Simulation summary

According to r²SCAN, Fr₂Cs₃HBr₄ in No. 8 has an average nearest-neighbor distance around Fr (CN = 6) of 3.644 Å and an average nearest-neighbor distance around Cs (CN = 6) of 3.614 Å.